Relaxed structures from a DFT study of HI adsorbed on Ru(0001) precovered with 9.8 CO per nm²

They can include metastable forms and reference structures, such as a clean host or a free molecule. Learned potentials proposed many of the starting structures, and made any amorphous part.

A slab (C10HIO10Ru64), relaxed in rev-vdW-DF2 with the first 32 atoms held:
86
Lattice="10.8425 0 0 -5.4212 9.3898 0 0 0 22.5" pbc="T T F"
Ru 0 1.565 6
Ru 2.711 1.565 6
Ru 5.421 1.565 6
Ru 8.132 1.565 6
Ru -1.355 3.912 6
Ru 1.355 3.912 6
Ru 4.066 3.912 6
Ru 6.777 3.912 6
Ru -2.711 6.26 6
Ru 0 6.26 6
Ru 2.711 6.26 6
Ru 5.421 6.26 6
Ru -4.066 8.607 6
Ru -1.355 8.607 6
Ru 1.355 8.607 6
Ru 4.066 8.607 6
Ru 1.355 0.783 8.138
Ru 4.066 0.783 8.138
Ru 6.777 0.783 8.138
Ru 9.487 0.783 8.138
Ru 0 3.13 8.138
Ru 2.711 3.13 8.138
Ru 5.421 3.13 8.138
Ru 8.132 3.13 8.138
Ru -1.355 5.477 8.138
Ru 1.355 5.477 8.138
Ru 4.066 5.477 8.138
Ru 6.777 5.477 8.138
Ru -2.711 7.825 8.138
Ru 0 7.825 8.138
Ru 2.711 7.825 8.138
Ru 5.421 7.825 8.138
Ru 0.016 1.563 10.247
Ru 2.704 1.566 10.247
Ru 5.439 1.567 10.25
Ru -1.352 3.905 10.24
Ru 4.077 3.906 10.245
Ru 6.784 3.896 10.25
Ru -2.693 6.262 10.249
Ru 5.417 6.265 10.247
Ru -4.058 8.603 10.225
Ru -1.348 8.591 10.248
Ru 1.363 8.609 10.241
Ru 4.075 8.595 10.247
Ru 8.126 1.568 10.256
Ru 1.362 3.908 10.271
Ru 0.002 6.259 10.271
Ru 2.718 6.256 10.271
Ru 6.779 0.83 12.348
Ru 8.093 3.104 12.348
Ru 1.36 0.801 12.399
Ru 4.091 0.792 12.358
Ru 9.472 0.791 12.364
Ru 0.022 3.111 12.423
Ru 2.697 3.113 12.41
Ru 5.449 3.114 12.364
Ru -1.349 5.498 12.419
Ru 1.36 5.475 12.376
Ru 4.074 5.498 12.411
Ru 6.78 5.45 12.359
Ru -2.685 7.811 12.415
Ru -0.013 7.81 12.417
Ru 2.739 7.815 12.423
Ru 5.408 7.812 12.399
C -1.297 3.92 13.816
C 4.074 3.906 13.794
C 1.379 8.555 13.815
C 1.314 2.297 13.929
C -1.45 7.088 13.933
C 4.089 7.102 13.93
C -4.033 8.586 13.866
C 4.113 0.819 14.277
C 9.446 0.805 14.283
C 6.768 5.415 14.277
O -1.576 3.787 14.964
O 4.186 3.842 14.989
O -4.065 8.607 15.048
O 1.351 8.861 14.964
O 1.352 2.273 15.11
O -1.404 7.068 15.116
O 4.13 7.082 15.11
I 1.247 5.54 15.28
O 4.106 0.828 15.425
O 9.448 0.802 15.431
O 6.757 5.416 15.425
H 2.653 4.728 15.583

A slab (C10HIO10Ru64), relaxed in rev-vdW-DF2 with the first 32 atoms held:
86
Lattice="10.8425 0 0 -5.4212 9.3898 0 0 0 22.5" pbc="T T F"
Ru 0 1.565 6
Ru 2.711 1.565 6
Ru 5.421 1.565 6
Ru 8.132 1.565 6
Ru -1.355 3.912 6
Ru 1.355 3.912 6
Ru 4.066 3.912 6
Ru 6.777 3.912 6
Ru -2.711 6.26 6
Ru 0 6.26 6
Ru 2.711 6.26 6
Ru 5.421 6.26 6
Ru -4.066 8.607 6
Ru -1.355 8.607 6
Ru 1.355 8.607 6
Ru 4.066 8.607 6
Ru 1.355 0.783 8.138
Ru 4.066 0.783 8.138
Ru 6.777 0.783 8.138
Ru 9.487 0.783 8.138
Ru 0 3.13 8.138
Ru 2.711 3.13 8.138
Ru 5.421 3.13 8.138
Ru 8.132 3.13 8.138
Ru -1.355 5.477 8.138
Ru 1.355 5.477 8.138
Ru 4.066 5.477 8.138
Ru 6.777 5.477 8.138
Ru -2.711 7.825 8.138
Ru 0 7.825 8.138
Ru 2.711 7.825 8.138
Ru 5.421 7.825 8.138
Ru -0.016 1.566 10.247
Ru 2.722 1.57 10.239
Ru 5.42 1.571 10.24
Ru 8.157 1.565 10.248
Ru -1.349 3.898 10.249
Ru -2.722 6.268 10.241
Ru 0.019 6.268 10.241
Ru -4.058 8.59 10.236
Ru 1.358 8.591 10.236
Ru 4.072 8.617 10.231
Ru 1.352 3.906 10.253
Ru 4.072 3.901 10.283
Ru 6.79 3.905 10.254
Ru 2.713 6.266 10.258
Ru 5.43 6.263 10.255
Ru -1.349 8.613 10.277
Ru 4.066 0.77 12.345
Ru -1.353 5.51 12.34
Ru 4.067 5.465 12.288
Ru 1.361 0.783 12.35
Ru 6.777 0.783 12.351
Ru 9.487 0.808 12.403
Ru -0.024 3.122 12.43
Ru 2.74 3.138 12.368
Ru 5.393 3.133 12.371
Ru 8.163 3.123 12.428
Ru -2.716 7.831 12.386
Ru 0.01 7.832 12.39
Ru 2.684 7.81 12.429
Ru 5.448 7.809 12.431
Ru 1.364 5.505 12.457
Ru 6.768 5.505 12.458
C -1.341 8.685 13.822
C -1.35 2.401 13.95
C 1.022 4.087 13.93
C 7.116 4.08 13.928
C 4.075 8.496 13.878
C 1.658 6.88 13.993
C 6.457 6.859 14
C 1.307 0.756 14.258
C 6.831 0.757 14.258
C -1.357 5.674 14.257
I 4.067 2.872 14.763
O -1.357 8.702 15.013
O -1.35 2.342 15.127
O 1.109 4.011 15.108
O 7.027 4.001 15.105
O 4.066 8.592 15.057
O 6.544 6.937 15.171
O 1.572 6.951 15.166
H 4.047 4.467 15.299
O 1.285 0.746 15.408
O 6.852 0.748 15.409
O -1.358 5.753 15.402

A slab (C10HIO10Ru64), relaxed in rev-vdW-DF2 with the first 32 atoms held:
86
Lattice="10.8425 0 0 -5.4212 9.3898 0 0 0 22.5" pbc="T T F"
Ru 0 1.565 6
Ru 2.711 1.565 6
Ru 5.421 1.565 6
Ru 8.132 1.565 6
Ru -1.355 3.912 6
Ru 1.355 3.912 6
Ru 4.066 3.912 6
Ru 6.777 3.912 6
Ru -2.711 6.26 6
Ru 0 6.26 6
Ru 2.711 6.26 6
Ru 5.421 6.26 6
Ru -4.066 8.607 6
Ru -1.355 8.607 6
Ru 1.355 8.607 6
Ru 4.066 8.607 6
Ru 1.355 0.783 8.138
Ru 4.066 0.783 8.138
Ru 6.777 0.783 8.138
Ru 9.487 0.783 8.138
Ru 0 3.13 8.138
Ru 2.711 3.13 8.138
Ru 5.421 3.13 8.138
Ru 8.132 3.13 8.138
Ru -1.355 5.477 8.138
Ru 1.355 5.477 8.138
Ru 4.066 5.477 8.138
Ru 6.777 5.477 8.138
Ru -2.711 7.825 8.138
Ru 0 7.825 8.138
Ru 2.711 7.825 8.138
Ru 5.421 7.825 8.138
Ru 2.715 1.575 10.243
Ru 5.45 1.554 10.246
Ru -1.357 3.898 10.236
Ru 4.063 3.914 10.243
Ru 6.8 3.893 10.246
Ru 5.415 6.251 10.243
Ru -4.044 8.595 10.22
Ru 1.367 8.616 10.236
Ru 0.013 1.558 10.251
Ru 8.124 1.569 10.264
Ru 1.365 3.896 10.288
Ru 0.018 6.249 10.27
Ru -2.698 6.262 10.251
Ru 2.73 6.26 10.288
Ru -1.351 8.595 10.252
Ru 4.078 8.599 10.251
Ru 2.711 3.122 12.349
Ru 4.073 5.48 12.349
Ru 1.372 0.792 12.393
Ru 4.085 0.783 12.364
Ru 6.789 0.809 12.36
Ru 9.465 0.795 12.38
Ru 0.028 3.101 12.428
Ru 5.428 3.126 12.414
Ru 8.115 3.106 12.36
Ru 1.406 5.448 12.388
Ru -1.344 5.493 12.414
Ru 6.785 5.46 12.364
Ru -2.678 7.806 12.409
Ru -0.007 7.807 12.414
Ru 2.75 7.815 12.428
Ru 5.421 7.806 12.393
C -1.276 3.947 13.826
C 1.365 8.521 13.826
C 1.22 2.219 13.911
C -1.263 6.989 13.924
C 4.11 7.224 13.911
C -4.084 8.618 13.859
C 4.027 0.656 14.273
C 9.389 0.839 14.297
C 5.164 3.278 14.28
C 6.866 5.574 14.273
O -1.528 3.826 14.983
O -4.073 8.612 15.042
O 1.344 8.8 14.983
O 1.393 2.249 15.08
O -1.26 6.987 15.111
O 4.17 7.059 15.08
I 1.433 5.433 15.255
O 3.984 0.573 15.418
O 9.371 0.85 15.445
O 4.976 3.386 15.418
O 6.915 5.653 15.418
H 2.833 4.624 15.519

A slab (C10HIO10Ru64), relaxed in rev-vdW-DF2 with the first 32 atoms held:
86
Lattice="10.8425 0 0 -5.4212 9.3898 0 0 0 22.5" pbc="T T F"
Ru 0 1.565 6
Ru 2.711 1.565 6
Ru 5.421 1.565 6
Ru 8.132 1.565 6
Ru -1.355 3.912 6
Ru 1.355 3.912 6
Ru 4.066 3.912 6
Ru 6.777 3.912 6
Ru -2.711 6.26 6
Ru 0 6.26 6
Ru 2.711 6.26 6
Ru 5.421 6.26 6
Ru -4.066 8.607 6
Ru -1.355 8.607 6
Ru 1.355 8.607 6
Ru 4.066 8.607 6
Ru 1.355 0.783 8.138
Ru 4.066 0.783 8.138
Ru 6.777 0.783 8.138
Ru 9.487 0.783 8.138
Ru 0 3.13 8.138
Ru 2.711 3.13 8.138
Ru 5.421 3.13 8.138
Ru 8.132 3.13 8.138
Ru -1.355 5.477 8.138
Ru 1.355 5.477 8.138
Ru 4.066 5.477 8.138
Ru 6.777 5.477 8.138
Ru -2.711 7.825 8.138
Ru 0 7.825 8.138
Ru 2.711 7.825 8.138
Ru 5.421 7.825 8.138
Ru 5.436 1.564 10.248
Ru 8.126 1.565 10.245
Ru 4.069 3.903 10.24
Ru -0.003 6.265 10.246
Ru 2.726 6.261 10.248
Ru -4.057 8.61 10.242
Ru -1.346 8.595 10.247
Ru 1.362 8.604 10.216
Ru 4.073 8.593 10.247
Ru 0.018 1.566 10.253
Ru 2.704 1.569 10.258
Ru -1.346 3.907 10.251
Ru 1.363 3.896 10.253
Ru 6.782 3.908 10.27
Ru -2.704 6.257 10.271
Ru 5.424 6.259 10.269
Ru 1.359 0.825 12.351
Ru 4.048 0.794 12.367
Ru 6.78 0.799 12.395
Ru 9.515 0.795 12.361
Ru 0.029 3.113 12.359
Ru 2.676 3.107 12.351
Ru 5.445 3.11 12.424
Ru 8.122 3.114 12.408
Ru 1.357 5.447 12.362
Ru -1.347 5.494 12.408
Ru 4.076 5.502 12.418
Ru 6.782 5.475 12.377
Ru -2.681 7.815 12.424
Ru -0.012 7.814 12.395
Ru 2.739 7.81 12.416
Ru 5.408 7.807 12.413
C -1.389 3.929 13.816
C 4.141 3.945 13.823
C -4.05 8.53 13.822
C 6.711 2.244 13.931
C 3.928 7.096 13.913
C -1.3 7.154 13.931
C 1.394 8.585 13.867
C 3.999 0.824 14.286
C 9.542 0.823 14.279
C 1.339 5.402 14.28
O -1.249 3.847 14.996
O 3.886 3.821 14.978
O 1.357 8.605 15.049
O -4.079 8.808 14.977
O 6.76 2.225 15.109
O -1.259 7.119 15.109
O 3.985 7.079 15.11
I 6.85 5.436 15.251
O 3.988 0.83 15.433
O 9.54 0.83 15.427
O 1.328 5.396 15.427
H 5.418 6.253 15.519
